{"formula": "amorphous indium-gallium oxide (1:5 In:Ga)", "case": "Ga atom (bonded to 4 O and 1 H; to 4 O without the defect; 1.99 Å from the defect) at an O vacancy holding two H (charge 0; as two H on metals; the missing O was bonded to 3 Ga; nearest metals Ga at 2.0 Å, Ga at 2.0 Å, Ga at 2.5 Å, Ga at 3.2 Å and Ga at 3.6 Å)", "xc": "r2SCAN", "remark": "such values missed their lab check; a learned potential made the glass", "quadrupole coupling C_Q of ⁷¹Ga [MHz]": 15.2, "field-gradient asymmetry η": 0.85}
{"formula": "the gas-phase dissociative ionization e⁻ + VI3 → VI2 + I⁺ + 2 e⁻", "xc": "r2SCAN-D4//ωB97X-D3(BJ)", "remark": "not checked against measurements; includes a large, rough spin-orbit shift", "thermochemical threshold energy at 0 K [eV]": 12.74}